Computed values

When a free-standing 2.32 nm thick (110) film of RuAl [Pm-3m] (11 atomic layers, 300 K, current along [001]) is calculated with PBEsol + non-self-consistent spin-orbit coupling on rescaled r²SCAN geometries (remark: not checked against measurements; functionals differ widely on its moments), the width-normalised Sharvin conductance G_Sh/W is 34.7 G₀/nm, the area-normalized ballistic conductance is 1.16 ×10¹⁵ S/m², the ballistic conductance per unit area relative to bulk is 0.919 and the CRTA conductivity divided by the bulk value at identical τ is 0.743.
We ran PBEsol on rescaled r²SCAN geometries on an unsupported (100) film with a thickness of 0.63 nm, made of Mo [Im-3m, No. 229] (4 atomic layers, with 10.1 F atoms/nm² adsorbed in an ordered layer on the top face, 300 K, current along [011]) (remark: not checked against measurements) and found that its ballistic conductance per width G/W at -0.2 eV relative to the Fermi level is 8.33 G₀/nm, its ballistic conductance per width G/W at -0.1 eV relative to the Fermi level is 7.21 G₀/nm, its ballistic conductance per width G/W at +0.1 eV relative to the Fermi level is 6.97 G₀/nm and its ballistic conductance per width G/W at +0.2 eV relative to the Fermi level is 7.39 G₀/nm.
We ran RPBE on rescaled r²SCAN geometries on an unsupported (110) film with a thickness of 1.05 nm, made of intermetallic RhAl [Pm-3m, No. 221] (5 atomic layers, with 8 N atoms/nm² adsorbed in an ordered layer on the top face, 300 K, current along [001]) (remark: not checked against measurements; functionals differ widely on its moments) and found that its ballistic conductance per width G/W at -0.2 eV relative to the Fermi level is 8.93 G₀/nm, its ballistic conductance per width G/W at -0.1 eV relative to the Fermi level is 8.79 G₀/nm, its ballistic conductance per width G/W at +0.1 eV relative to the Fermi level is 7.13 G₀/nm and its ballistic conductance per width G/W at +0.2 eV relative to the Fermi level is 6.44 G₀/nm.
When an unsupported (110) film with a thickness of 0.73 nm, made of Ag [Fm-3m, No. 225] (5 atomic layers, 300 K, current along [001]) is calculated with RPBE on rescaled r²SCAN geometries (remark: not checked against measurements), the width-normalised Sharvin conductance G_Sh/W is 7.22 G₀/nm, the area-normalized ballistic conductance is 0.752 ×10¹⁵ S/m², the ballistic conductance per unit area relative to bulk is 0.914 and the CRTA conductivity divided by the bulk value at identical τ is 0.771.
We ran RPBE on rescaled r²SCAN geometries on an unsupported (111) film with a thickness of 1.55 nm, made of nickel silicide NiSi2 [Fm-3m, No. 225] (15 atomic layers, both faces Si-terminated and cut 0.78 Å above the next Ni layer, 300 K, current along [10-1]) (remark: not checked against measurements) and found that its width-normalised Sharvin conductance G_Sh/W is 10.1 G₀/nm, its area-normalized ballistic conductance is 0.496 ×10¹⁵ S/m², its ballistic conductance per unit area relative to bulk is 0.833 and its CRTA conductivity divided by the bulk value at identical τ is 0.676.
We ran r2SCAN on a free-standing 0.64 nm thick (0001) film of Ru [P63/mmc] (3 atomic layers, with 7.9 O atoms/nm² adsorbed in an ordered layer on the top face, 300 K, current along [11-20]) (remark: not checked against measurements) and found that its ballistic conductance per width G/W at -0.2 eV relative to the Fermi level is 9.54 G₀/nm, its ballistic conductance per width G/W at -0.1 eV relative to the Fermi level is 10.0 G₀/nm, its ballistic conductance per width G/W at +0.1 eV relative to the Fermi level is 10.6 G₀/nm and its ballistic conductance per width G/W at +0.2 eV relative to the Fermi level is 9.49 G₀/nm.
We ran PBEsol on rescaled r²SCAN geometries on a free-standing 0.71 nm thick (111) film of Al3Sc [Pm-3m] (3 atomic layers, with 3.5 O atoms/nm² adsorbed in an ordered layer on the top face, 300 K, current along [1-21]) (remark: not checked against measurements) and found that its width-normalised Sharvin conductance G_Sh/W is 3.18 G₀/nm, its area-normalized ballistic conductance is 0.349 ×10¹⁵ S/m², its ballistic conductance per unit area relative to bulk is 0.615, its CRTA conductivity divided by the bulk value at identical τ is 0.283 and its ballistic conductance ratio G/G_clean (same crystallographic direction) is 1.05.
We ran PBEsol on rescaled r²SCAN geometries on an unsupported (111) film with a thickness of 0.67 nm, made of Ir [Fm-3m, No. 225] (3 atomic layers, 300 K, current along [10-1]) (remark: not checked against measurements) and found that its width-normalised Sharvin conductance G_Sh/W is 18.3 G₀/nm, its area-normalized ballistic conductance is 2.13 ×10¹⁵ S/m², its ballistic conductance per unit area relative to bulk is 1.04 and its CRTA conductivity divided by the bulk value at identical τ is 0.806.